Simulation summary

SrAgP (P6_3/mmc) was studied in DFT (PBEsol), where its G_Hill equals 39.85 GPa, its modulus of elasticity (Hill average) equals 98.87 GPa, its elastic constant C11 equals 146.0 GPa, its elastic constant C12 equals 49.64 GPa and its elastic constant C13 equals 33.00 GPa.
Within PET-OMAD-S (machine-learned potential), rock salt CsF is found to have a G_Hill of 11.07 GPa, a modulus of elasticity (Hill average) of 29.07 GPa, an elastic constant C11 of 47.88 GPa, an elastic constant C12 of 14.83 GPa, an elastic constant C44 of 8.42 GPa and a maximum zone-centre vibrational frequency of the computational cell of 141.9 cm^-1. In the lab, it shows a shear modulus of 9.61 GPa (NaCl structure, polycrystal, 298 K, Voigt-Reuss-Hill average of single-crystal constants, from single-crystal elastic constants), a Young's modulus of 25.41 GPa (NaCl structure, polycrystal, 298 K, Voigt-Reuss-Hill average of single-crystal constants, from single-crystal elastic constants), a C11 of 50.8 GPa (300 K), a C12 of 13.8 GPa (NaCl structure, single crystal, 298 K, adiabatic, ultrasonic) and a C44 of 7.03 GPa (NaCl structure).